sulfur trioxide [R-3c, no. 167]
functional: hybrid DFT (HSE06)
computed band gap Eg: 3.53 eV

C5H6N2S5 [P-1, no. 2]
functional: HSE06+D3
computed band gap Eg: 1.89 eV

V2CrCo9 [P4/mmm, no. 123]
functional: DFT-PBEsol
computed band gap Eg: 0.00 eV

GaSeBr7 [Pc, no. 7], under uniaxial strain of +2% in the [100] direction
functional: HSE06+D3(BJ)
computed band gap Eg: 3.14 eV

Sc6Zr3SO2 [C2/m, no. 12], [001]–[010] shear strain: +4.5%
functional: DFT (r2SCAN)
computed band gap Eg: 0.00 eV

Rb2GeSe2O8 [R-3m]
functional: DSH
computed band gap Eg: 6.09 eV

Ru5Rh3 [Im-3m, no. 229]
functional: HISS
computed band gap Eg: 0.00 eV

HfPd5Al4 [P4/mmm, no. 123]
functional: hybrid DFT (HSE06)
computed band gap Eg: 0.00 eV

Zr2TiSe3Te3 [P3m1, no. 156], P = 1.5 GPa
functional: rev-vdW-DF2
computed band gap Eg: 0.00 eV

ordered In0.5Al0.5Te [I4/mcm, no. 140]
functional: MN12-SX
computed band gap Eg: 1.16 eV

Rb2CaSe2O8 [R-3m], -0.75% biaxial strain in the (0001) plane
functional: DFT (r2SCAN)
computed band gap Eg: 4.59 eV

Na2InAlS4 [I-4, no. 82]
functional: vdW-DF3-opt2
computed band gap Eg: 2.49 eV